Simulation summary

Formula	Space group	Functional	Result
WNi3Ga2	P4/mmm	DFT (r2SCAN)	cell volume per atom 12.3 Å³ per atom
KNa3H2O2Cl2	Pm	DFT (r2SCAN)	maximum phonon frequency at Γ (simulation cell) 3779 1/cm; alloy formation enthalpy from the P21/m parent compounds K2HOCl and Na2HOCl 19.58 meV atom⁻¹